First-principles data

rhombohedral MgScPd4Sn2 intermetallic (R-3m), (11-20) slab, 11.4-Å-thick slab
functional: r²SCAN
specific surface energy: 1.08 J/m2

monoclinic BeP2 (beryllium phosphide) (C2/c), (001) slab, 3.7-Å-thick slab
functional: HSE
specific surface energy: 1.47 J/m2

In3SbS6 (P21/m), (010) surface, 5.8 Å film
functional: r²SCAN
specific surface energy: 0.62 J/m2

trigonal KIrS2 (potassium iridium sulfide) (P-3m1), (11-20) slab, 11.0-Å-thick slab
functional: MS-PBEl
remark: doubtful: it includes the strain energy of another functional's geometry
specific surface energy: 0.75 J/m2

La2NiGa6 (Fm-3m), (110) surface, 6.2 Å film
functional: GGA-PBEsol
specific surface energy: 1.22 J/m2

hexagonal Nb2FeGa3 intermetallic (P6_3/mmc), (10-10) slab, 8.7-Å-thick slab
functional: HSE
remark: doubtful: it includes the strain energy of another functional's geometry
specific surface energy: 1.77 J/m2

monoclinic Cu2HfS3 (copper hafnium sulfide) (P2_1/m), (100) slab, 12.1-Å-thick slab
functional: HSE12s+SOC
remark: doubtful: it includes the strain energy of another functional's geometry
specific surface energy: 0.27 J/m2

orthorhombic BaMo2F8 (barium molybdenum fluoride) (Immm), (010) slab, 12.5-Å-thick slab
functional: BEEF-vdW
remark: not the ground state; doubtful: it includes the strain energy of another functional's geometry
specific surface energy: 0.17 J/m2

tetragonal ScAg2Zn intermetallic (P4mm), (110) slab, 4.7-Å-thick slab
functional: N12
remark: doubtful: it includes the strain energy of another functional's geometry
specific surface energy: 1.05 J/m2

monoclinic BaH4O2Br2 (C2/c), (001) slab, 7.6-Å-thick slab
functional: r2SCAN+D3(BJ)-ATM
specific surface energy: 0.28 J/m2

Sc3BiTe2 (I4/mmm), (001) surface, 8.8 Å film
functional: r²SCAN
specific surface energy: 0.40 J/m2

SnGeO4 (I41md), (100) surface, 9.8 Å film
functional: rigid-ion Morse (force field)
specific surface energy: 1.77 J/m2

tetragonal Cs2GeI4 (I4/mmm), (100) slab, 8.7-Å-thick slab
functional: r²SCAN
specific surface energy: 0.15 J/m2

monoclinic CaGa4 intermetallic (C2/m), (010) slab, 12.1-Å-thick slab
functional: vdW-DF-C09
remark: doubtful: it includes the strain energy of another functional's geometry
specific surface energy: 1.10 J/m2

tetragonal Ti2Cr intermetallic (I4/mmm), (101) slab, 14.5-Å-thick slab
functional: r²SCAN
specific surface energy: 2.50 J/m2

Zr3Ru2NiGa3 (P-62m), (10-10) surface, 12.3 Å film
functional: r²SCAN
specific surface energy: 2.12 J/m2

L12 Mn3Sb, (111) slab, 6.5-Å-thick slab
functional: r²SCAN
specific surface energy: 1.20 J/m2

trigonal Cd3ZnS3Te (P3m1), (11-20) slab, 10.3-Å-thick slab
functional: PET-OMAD-S+D3(BJ) (machine-learned potential)
specific surface energy: 0.43 J/m2

TiO2-II (Pbcn), (110) slab, 10.5-Å-thick slab
functional: vdW-DF-C09
remark: doubtful: it includes the strain energy of another functional's geometry
specific surface energy: 1.42 J/m2
experiment: TiO2 (rutile, P42/mnm): mean surface energy = 2.2 J/m² (anhydrous surface)

rhombohedral Y4Ag2ZnAl intermetallic (R-3m), (10-10) slab, 5.8-Å-thick slab
functional: r²SCAN
specific surface energy: 1.23 J/m2

tetragonal K3InBr4 (potassium indium bromide) (I4/mmm), (100) slab, 16.3-Å-thick slab
functional: GGA-PBEsol
specific surface energy: 0.10 J/m2

tetragonal LaPdAgSn2 intermetallic (P4/nmm), (100) slab, 9.1-Å-thick slab
functional: MACE-MPA-0 (machine-learned potential)
specific surface energy: 0.85 J/m2

monoclinic CsSnCl3, (001) slab, 23.0-Å-thick slab
functional: PET-MAD-S 1.6+D3(BJ) (machine-learned potential)
specific surface energy: 0.14 J/m2

orthorhombic Ca2MgNi2 intermetallic (Immm), (100) slab, 6.2-Å-thick slab
functional: HSE
remark: doubtful: it includes the strain energy of another functional's geometry
specific surface energy: 0.93 J/m2